DFT results

crystal & symmetry & system & functional & result \\
\hline
orthorhombic InGa$_{4}$P$_{4}$Sb & Imm2 & Ga$_\text{P}$ (q = 0) (next to 4 Ga), 30-atom cell, chemical potentials of the pure elements & PBEsol & defect formation energy 1.96 eV \\
tetragonal Sr-Pd-Zn-Sn compound SrPdZnSn$_{2}$ & P4/nmm & - & r2SCAN+D3(BJ) & density of states within about 0.2 eV of the Fermi level 0.377 states/eV per atom \\
HfCo6Si6 & P6/mmm & (10-11) surface, 7.3 Å film & PET-OMat-S (machine-learned potential) & surface energy 1.98 J/m² \\
cubic V-Fe-Ir compound V$_{6}$FeIr & Pm$\bar{3}$ & - & PET-OMat-S (machine-learned potential) & shear modulus (Hill average) 101.9 GPa; Young's modulus (Hill average) 264.9 GPa; elastic constant C11 400.5 GPa; elastic constant C12 130.6 GPa; elastic constant C44 84.34 GPa; Poisson's ratio (Hill average) 0.300 \\